Computed values

1. monoclinic ZrO2 (P21/c), Nb on Zr's site next to a vacancy of O, charge 0, spin 1/2, on the O site with 4 Zr at a mean 2.21 Å, about C1 symmetry, nucleus: Zr with 7 O at 2.05 to 2.27 Å, 3.57 Å from the atom with the most spin: r2SCAN on HSE06 geometries (remark: hardly checked against measurements for such a metal; the isotropic part lacks core polarization; in a test radical the isotropic part was over 25% off the all-electron value) axial ⁹¹Zr hyperfine coupling b (A∥ = a + 2b) -0.35 MHz
2. HfZrO4 (Pc), Mg on Hf's site next to W on Hf's site, polar orthorhombic phase, Hf and Zr in alternate (001) planes, charge -2, spin 1, about C1 symmetry, nucleus: Zr with 7 O at 2.03 to 2.26 Å, 3.4 Å from the atom with the most spin: DD-PBE0 on HSE06 geometries (remark: hardly checked against measurements for such a metal; the isotropic part lacks core polarization) axial ⁹¹Zr hyperfine coupling b (A∥ = a + 2b) 0.34 MHz